First-principles data

[HSE06] monoclinic Cs2Pm2PaSe6 in C2/m, no. 12 (remark: 4f levels left out): calculated minimum direct energy gap = 2.02 eV